{"formula": "the aqueous cleavage of the Ga-O bond of Ga(OH)2(H2O)-OZn(OH)(H2O)2 (a cluster model of an oxide of In, Ga, Zn or Sn, such as IGZO or ITO) by water", "case": "3 further explicit waters, in pure water, hydrolysis", "xc": "LC-ωPBE-D3(BJ)/SMD//B3LYP-D4", "remark": "this method missed its lab check; the metal has fewer neighbors than in many solids, so may react far more easily than its film; the metal may hold too few waters; ωB97M-V's barriers on metals are below measured ones; forms with a further bridge, which can be much lower, were left out", "activation free energy at 25 °C (largest rise from the reactants or any earlier minimum) [kJ/mol]": 47.4, "log10 of the Eyring rate constant per bond (s⁻¹) in pure water at 25 °C": 4.5}
{"formula": "polar o-phase (Pca21) Hf0.5Zr0.5O2 (110) film with 16 layers of metal ions and vacuum on both sides", "case": "polar c axis, layer-by-layer Hf/Zr ordering, no adsorbates", "xc": "r²SCAN+rVV10", "remark": "not checked against measurements", "surface stress fxx (x along the 5.06 Å cell edge, tensile > 0) [N/m]": -2.41, "surface stress component perpendicular to the 5.06 Å axis (positive in tension) [N/m]": 0.94, "shear surface stress abs(f12) (axis 1 along the 5.06 Å lattice vector) [N/m]": 0.02}
{"formula": "amorphous In-Zn oxide (In:Zn = 1:1)", "case": "In atom (neighbours O at 2.10, 2.18, 2.18, 2.19, 2.27 and 2.42 Å; nearest metal In at 3.23 Å; 3.53 Å from the defect) at an O vacancy (charge +2; the missing O was bonded to 3 In and 1 Zn; nearest metals In at 2.1 Å, Zn at 2.5 Å, In at 2.6 Å, In at 2.6 Å and In at 3.5 Å)", "xc": "r²SCAN ΔSCF", "remark": "not checked against measurements; a learned potential made the glass; includes a lasting rearrangement of the glass; without the cell's charged background, about 0.2 eV higher per unit of positive charge", "In 3d chemical shift in binding energy, referenced to the average of all In sites in the defect-free film [eV]": -0.28}
{"formula": "gas-phase reaction MoO2Cl2(NHMe2) → MoO2Cl2 + HNMe2", "xc": "a collision-limit estimate on CCSD(T)//PBE0-D3(BJ)", "remark": "not checked against measurements", "upper bound on log10(k∞/s⁻¹) at 200 °C": 8.0, "upper bound on log10(k∞/s⁻¹) at 300 °C": 9.8, "upper bound on log10(k∞/s⁻¹) at 400 °C": 11.2}
{"formula": "C15 LaPt2", "sg": "Fd-3m, No. 227", "case": "r2SCAN-relaxed structure", "xc": "HSE06", "average Fermi velocity [×10⁵ m/s]": 6.08}
{"formula": "the reaction SiH2Cl2* → SiHCl2* + H* on Si-terminated MnP-type RhSi(011) (axes b < a < c)", "xc": "RPBE//rev-vdW-DF2", "apparent activation barrier, referenced to the gas-phase reactant [eV]": 0.26}
{"formula": "a single Pd adatom on bare β-Mo2N(001)", "case": "unreacted with the surface", "xc": "RPBE", "remark": "the same calculation in r2SCAN+rVV10 missed its lab check", "adsorption energy relative to the isolated gas-phase atom (positive = exothermic) [eV]": 3.34}
{"formula": "OH⁻ attack on a Si(OH)3-OSiH3 cluster representing SiO2 with Si–O bond rupture in aqueous medium", "case": "with 2 extra explicit water molecules and 1 M etchant, via an associative route", "xc": "DLPNO-CCSD(T)/CBS//B3LYP-D4 plus ωB97M-V/SMD solvation", "remark": "this method missed its lab check", "Gibbs energy change ΔG for forming the prereaction complex from the separated reactants at 25 °C [kJ/mol]": -25.2, "first transition-state free energy referenced to the reactants at infinite separation (silicon–oxygen bond formation, 25 °C) [kJ/mol]": 27.7, "free energy of the adduct intermediate relative to the isolated reactants at 25 °C [kJ/mol]": -7.0, "free energy of the second transition state (Si–O bond breaking) relative to the isolated reactants at 25 °C [kJ/mol]": 15.4, "Gibbs free energy of the product complex relative to the separated reactants at 25 °C [kJ/mol]": -25.5}
{"formula": "α-cristobalite SiO2(101) with 2.4 OSiMe3 and 2.4 OH per nm²", "case": "Si atom (in F3Si; bonded to 3 F, and to C of the surface) of reacted SiF4 (split into CH3F3Si (with CH3 from the slab, with no bond to the surface) and F (on Si)), coverage 0.61 per nm²", "xc": "HSE06 ΔSCF on r²SCAN+rVV10 geometries", "remark": "its lab check passed, but had no case like this; one of several forms of this termination; other products may be lower", "Si 2p3/2 core-level binding energy (CLBE, from the surface's pre-adsorption vacuum level, aligned to one measured peak) [eV]": 108.84, "Si 2p3/2 core-level shift with respect to the substrate line [eV]": 0.97}
{"formula": "the reaction SiHBr2* → SiHBr* + Br* on Si-terminated Mo3Si(110)", "xc": "r²SCAN+rVV10//rev-vdW-DF2", "remark": "the same calculation in rev-vdW-DF2 missed its lab check", "activation barrier relative to the adsorbed reactant [eV]": 0.09}
{"formula": "amorphous In-Zn oxide (In:Zn = 1:2)", "case": "O atom (bonded to 1 In and 3 Zn; 3.19 Å from the defect) at interstitial H (charge -1; as a hydroxyl; nearest metals In at 2.6 Å, Zn at 2.7 Å, In at 2.8 Å, Zn at 2.8 Å and Zn at 2.9 Å)", "xc": "LAK on r²SCAN geometries", "remark": "such values missed their lab check; a learned potential made the glass; metals trap two of the electrons, and in HSE06 such forms are almost never as stable as charge +1; includes a lasting rearrangement of the glass", "C_Q (e²qQ/h) of ¹⁷O [MHz]": -2.23}
{"formula": "gas-phase dissociation NiCl2(thf)⁺ (in loosely held pieces) → NiCl(thf) + Cl⁺", "case": "thf: tetrahydrofuran", "xc": "ωB97M-V//ωB97X-D3(BJ)", "remark": "not checked against measurements; the double hybrid and the other functionals disagree; DFT may falsely share the charge between the ion's pieces", "energy change on dissociation at 0 K [eV]": 7.80}
{"formula": "gas-phase reaction RhHF2 → RhF + HF", "xc": "PBE0-D3(BJ)", "magnitude of the imaginary vibrational frequency at the first-order saddle point [1/cm]": 1096, "breaking Rh-H bond length in the transition state [Å]": 1.593, "breaking Rh-F bond length in the transition state [Å]": 2.000, "r‡(F···H), forming [Å]": 1.296}
{"formula": "amorphous InGaZnO4", "case": "O atom (neighbours Ga at 1.85 Å (which has 4 O), Ga at 1.89 Å (4 O), In at 2.03 Å (4 O); 2.65 Å from the defect) at an O vacancy (charge +1; the missing O was bonded to 1 In and 2 Ga; nearest metals Ga at 2.2 Å, In at 2.3 Å, Ga at 2.9 Å, In at 2.9 Å and Zn at 3.6 Å)", "xc": "r²SCAN", "remark": "a learned potential made the glass; this form is never the stable one in HSE06", "s contribution to the local spin moment in the PAW sphere [electrons]": 0.009, "p spin population ρp inside the atom's PAW sphere [electrons]": 0.052}
{"formula": "C6H6/Mo(111)", "xc": "RPBE//rev-vdW-DF2", "remark": "the same calculation in rev-vdW-DF2 missed its lab check", "adsorption energy (negative values indicate binding) [eV]": -0.43, "formation energy relative to CH4(g) and H2(g) [eV]": 6.57}
{"formula": "amorphous phase of In-Ga-Zn-O with 3:1:2 cation stoichiometry", "case": "O atom (bonded to 2 In and 1 Zn; 3.76 Å from the defect) at interstitial H (charge +1; as a hydroxyl; nearest metals Zn at 2.5 Å, In at 2.5 Å, Zn at 2.7 Å, In at 2.8 Å and Ga at 3.5 Å)", "xc": "r²SCAN", "remark": "not checked against measurements; a learned potential made the glass; includes a lasting rearrangement of the glass; without the cell's charged background, about 0.2 eV higher per unit of positive charge; with the core hole its sign may differ", "initial-state O 1s core-level shift (CLS) from the mean O binding energy in the defect-free film [eV]": -0.19, "initial-state oxygen 1s core-electron binding energy minus that of the same atom without the defect [eV]": 0.09}